Formula	Space group	System	Theory	Result
GaO8V4	#216	-	r2SCAN	density of electronic states g(E) within roughly 0.4 eV on either side of the Fermi level 0.590 states/eV per atom
RuCoPtSi6	P-3m1	P-3m1 order with 0% unlike pairs	PBEsol	density of electronic states g(E) within roughly 0.4 eV on either side of the Fermi level 0.317 states/eV per atom; energy per atom referenced to the P3m1 atomic arrangement 12.24 meV/atom